According to DFT (PBEsol), CoCuIn [#107] has a C13 of 138.7 GPa, a C33 of 169.3 GPa, a C44 of 83.58 GPa, a Poisson's ratio from the Hill-averaged bulk and shear moduli of 0.356, a polycrystalline longitudinal elastic wave velocity vl of 4.716 km/s and a S-wave velocity of the polycrystalline material of 2.232 km/s.
According to r2SCAN meta-GGA, Al6N5P [#146] has a C13 of 87.08 GPa, a C33 of 323.9 GPa, a C44 of 92.83 GPa, a Poisson's ratio from the Hill-averaged bulk and shear moduli of 0.252, a Vickers hardness (empirical model) of 15.83 GPa and a polycrystalline longitudinal elastic wave velocity vl of 10.09 km/s.
At the DFT-LDA level, YBr3 [#148] shows a C13 of 5.62 GPa, a C33 of 24.81 GPa, a C44 of 6.00 GPa and a Poisson's ratio from the Hill-averaged bulk and shear moduli of 0.286.
According to DFT (PBEsol), Ti2PbN [#166] has a C13 of 63.89 GPa, a C33 of 216.6 GPa, a C44 of 39.12 GPa, a Poisson's ratio from the Hill-averaged bulk and shear moduli of 0.304, a polycrystalline longitudinal elastic wave velocity vl of 4.910 km/s and a S-wave velocity of the polycrystalline material of 2.607 km/s.
According to SG4, Mg3Cd2BeSe6 [#156] has a C13 of 39.67 GPa, a C33 of 91.10 GPa, a C44 of 12.36 GPa, a Poisson's ratio from the Hill-averaged bulk and shear moduli of 0.376, a polycrystalline longitudinal elastic wave velocity vl of 4.049 km/s and a S-wave velocity of the polycrystalline material of 1.803 km/s.
According to r2SCAN meta-GGA, InAlPSb [P-4m2] has a C13 of 46.20 GPa, a C33 of 91.71 GPa, a C44 of 41.15 GPa, a Poisson's ratio from the Hill-averaged bulk and shear moduli of 0.273, a Vickers hardness (empirical model) of 4.980 GPa and a polycrystalline longitudinal elastic wave velocity vl of 4.857 km/s.
According to DFT (PBEsol), NbZn2Tl [#123] has a C13 of 79.88 GPa, a C33 of 191.3 GPa, a C44 of 72.29 GPa, a Poisson's ratio from the Hill-averaged bulk and shear moduli of 0.273, a polycrystalline longitudinal elastic wave velocity vl of 4.495 km/s and a S-wave velocity of the polycrystalline material of 2.512 km/s.
At the HISS level, MnGeN2 [#194] shows a C13 of 105.8 GPa, a C33 of 751.4 GPa, a C44 of 154.0 GPa, a largest local spin magnetic moment μ_spin of 2.918 μB, a Poisson's ratio from the Hill-averaged bulk and shear moduli of 0.204 and a polycrystalline longitudinal elastic wave velocity vl of 8.323 km/s. Measurements on MnGeN2 (Pna21) find an ordered moment of 3.5 μB (for Mn, 298 K).
At the r2SCAN meta-GGA level, VIr4Fe3 [I4/mmm] (remark: not the ground state; doubtful) shows a C13 of 223.3 GPa, a C33 of 324.2 GPa, a C44 of 126.2 GPa, a largest local spin magnetic moment μ_spin of 3.278 μB, a Poisson's ratio from the Hill-averaged bulk and shear moduli of 0.325 and a polycrystalline longitudinal elastic wave velocity vl of 4.957 km/s.
According to HSE06 hybrid DFT, LaPdCuZn [#160] has a C13 of 46.62 GPa, a C33 of 106.5 GPa, a C44 of 22.26 GPa, a Poisson's ratio from the Hill-averaged bulk and shear moduli of 0.327, a polycrystalline longitudinal elastic wave velocity vl of 3.824 km/s and a S-wave velocity of the polycrystalline material of 1.938 km/s.
At the DFT (PBEsol) level, In2CS [I-42d] shows a C13 of 70.05 GPa, a C33 of 114.5 GPa, a C44 of 53.39 GPa, a Poisson's ratio from the Hill-averaged bulk and shear moduli of 0.308, a polycrystalline longitudinal elastic wave velocity vl of 4.946 km/s and a S-wave velocity of the polycrystalline material of 2.606 km/s.
At the rVV10 level, V5MnFe4 [P4/mmm] shows a C13 of 172.3 GPa, a C33 of 294.7 GPa, a C44 of 81.89 GPa, a largest local spin magnetic moment μ_spin of 1.083 μB, a magnetocrystalline anisotropy energy E_MCA (positive favors an easy axis) of 0.001 meV atom⁻¹ and a magnetocrystalline anisotropy constant K (K > 0 for an easy axis) of 0.015 MJ/m³.
According to WC, MgZnSe2 [#123] has a C13 of 40.99 GPa, a C33 of 145.8 GPa, a C44 of 36.68 GPa, a Poisson's ratio from the Hill-averaged bulk and shear moduli of 0.259, a polycrystalline longitudinal elastic wave velocity vl of 4.986 km/s and a S-wave velocity of the polycrystalline material of 2.845 km/s.
According to DFT-LDA, ZrPd2O6 [#162] has a C13 of 191.1 GPa, a C33 of 237.2 GPa, a C44 of 135.3 GPa, a Poisson's ratio from the Hill-averaged bulk and shear moduli of 0.326, a polycrystalline longitudinal elastic wave velocity vl of 7.202 km/s and a S-wave velocity of the polycrystalline material of 3.662 km/s.
At the DFT (PBEsol) level, AgGaS2 [#115] shows a C13 of 65.60 GPa, a C33 of 105.1 GPa, a C44 of 29.20 GPa, a Poisson's ratio from the Hill-averaged bulk and shear moduli of 0.364, a polycrystalline longitudinal elastic wave velocity vl of 4.671 km/s and a S-wave velocity of the polycrystalline material of 2.157 km/s. When AgGaS2 (I-42d) is measured, the Poisson's ratio is 0.37.
At the DFT (PBEsol) level, TiNi2Au [#123] shows a C13 of 180.0 GPa, a C33 of 244.1 GPa, a C44 of 107.5 GPa, a Poisson's ratio from the Hill-averaged bulk and shear moduli of 0.357, a polycrystalline longitudinal elastic wave velocity vl of 4.968 km/s and a S-wave velocity of the polycrystalline material of 2.342 km/s.
According to DFT (PBEsol), KRbLa2O4 [P-6m2] has a C13 of 29.77 GPa, a C33 of 103.2 GPa, a C44 of 17.98 GPa, a Poisson's ratio from the Hill-averaged bulk and shear moduli of 0.297, a polycrystalline longitudinal elastic wave velocity vl of 4.727 km/s and a S-wave velocity of the polycrystalline material of 2.541 km/s.
According to DFT (PBEsol), Ni3Au [#194] (lattice fixed to that of Ni3In) has a C13 of 131.8 GPa, a C33 of 296.6 GPa, a C44 of 49.89 GPa, a largest local spin magnetic moment μ_spin of 0.541 μB, a Poisson's ratio from the Hill-averaged bulk and shear moduli of 0.378 and a polycrystalline longitudinal elastic wave velocity vl of 4.348 km/s.
According to DFT (PBEsol), FeNiAl2 [P4/mmm] has a C13 of 124.2 GPa, a C33 of 303.9 GPa, a C44 of 134.9 GPa, a Poisson's ratio from the Hill-averaged bulk and shear moduli of 0.251, a polycrystalline longitudinal elastic wave velocity vl of 7.391 km/s and a S-wave velocity of the polycrystalline material of 4.264 km/s.
According to DFT (PBEsol), MgZn4S3Se2 [#119] has a C13 of 56.73 GPa, a C33 of 93.64 GPa, a C44 of 34.35 GPa, a Poisson's ratio from the Hill-averaged bulk and shear moduli of 0.326, a polycrystalline longitudinal elastic wave velocity vl of 4.958 km/s and a S-wave velocity of the polycrystalline material of 2.519 km/s.
At the r2SCAN meta-GGA level, CsK2I3 [P-3m1] shows a C13 of 9.32 GPa, a C33 of 16.59 GPa, a C44 of 9.53 GPa, a Poisson's ratio from the Hill-averaged bulk and shear moduli of 0.284, a polycrystalline longitudinal elastic wave velocity vl of 2.383 km/s and a S-wave velocity of the polycrystalline material of 1.308 km/s.
According to DFT (PBEsol), MnCo2Al3 [#139] has a C13 of 126.0 GPa, a C33 of 278.6 GPa, a C44 of 138.1 GPa, a largest local spin magnetic moment μ_spin of 1.598 μB, a Poisson's ratio from the Hill-averaged bulk and shear moduli of 0.243 and a polycrystalline longitudinal elastic wave velocity vl of 7.339 km/s.
According to r2SCAN meta-GGA, Sc2InS [#166] has a C13 of 61.25 GPa, a C33 of 135.9 GPa, a C44 of 58.00 GPa, a Poisson's ratio from the Hill-averaged bulk and shear moduli of 0.259, a polycrystalline longitudinal elastic wave velocity vl of 5.510 km/s and a S-wave velocity of the polycrystalline material of 3.141 km/s.
At the r2SCAN+D3(BJ) level, ZrSeHBr [R3m] shows a C13 of 8.05 GPa, a C33 of 42.75 GPa, a C44 of 9.19 GPa and a Poisson's ratio from the Hill-averaged bulk and shear moduli of 0.247.
At the r2SCAN meta-GGA level, Mg2TiCd [P4/mmm] shows a C13 of 51.03 GPa, a C33 of 93.96 GPa, a C44 of 57.03 GPa and a Poisson's ratio from the Hill-averaged bulk and shear moduli of 0.325.
According to DFT (PBEsol), CrRh6Pt [P4/mmm] has a C13 of 195.3 GPa, a C33 of 444.0 GPa, a C44 of 194.0 GPa, a largest local spin magnetic moment μ_spin of 1.198 μB, a Poisson's ratio from the Hill-averaged bulk and shear moduli of 0.257 and a polycrystalline longitudinal elastic wave velocity vl of 6.130 km/s.
At the r2SCAN meta-GGA level, TaPd [#129] shows a C13 of 173.0 GPa, a C33 of 294.1 GPa, a C44 of 118.6 GPa and a Poisson's ratio from the Hill-averaged bulk and shear moduli of 0.352.
At the r2SCAN meta-GGA level, CrPtAl [#194] (remark: not the ground state) shows a C13 of 73.33 GPa, a C33 of 234.3 GPa, a C44 of 37.48 GPa, a largest local spin magnetic moment μ_spin of 3.406 μB, a Poisson's ratio from the Hill-averaged bulk and shear moduli of 0.325 and a polycrystalline longitudinal elastic wave velocity vl of 4.789 km/s.
At the DFT (PBEsol) level, K2TeO4 [#139] (lattice fixed to that of Rb2TeO4) shows a C13 of 1.46 GPa, a C33 of 9.00 GPa, a C44 of 18.13 GPa, a Poisson's ratio from the Hill-averaged bulk and shear moduli of 0.083, a polycrystalline longitudinal elastic wave velocity vl of 3.989 km/s and a S-wave velocity of the polycrystalline material of 2.691 km/s.
According to DFT (PBEsol), Ba2SrBr6 [#189] has a C13 of 23.67 GPa, a C33 of 45.95 GPa, a C44 of 17.68 GPa, a Poisson's ratio from the Hill-averaged bulk and shear moduli of 0.310, a polycrystalline longitudinal elastic wave velocity vl of 3.271 km/s and a S-wave velocity of the polycrystalline material of 1.716 km/s.
According to optPBE-vdW, InGaSe2 [P4/mmm] has a C13 of 42.12 GPa, a C33 of 74.52 GPa, a C44 of 17.94 GPa, a Poisson's ratio from the Hill-averaged bulk and shear moduli of 0.345, a polycrystalline longitudinal elastic wave velocity vl of 3.511 km/s and a S-wave velocity of the polycrystalline material of 1.708 km/s.
At the DFT (PBEsol) level, TiNiGe [#187] (lattice fixed to that of TiIrGe) shows a C13 of 57.79 GPa, a C33 of 196.9 GPa, a C44 of 57.30 GPa, a Poisson's ratio from the Hill-averaged bulk and shear moduli of 0.261, a polycrystalline longitudinal elastic wave velocity vl of 5.300 km/s and a S-wave velocity of the polycrystalline material of 3.015 km/s.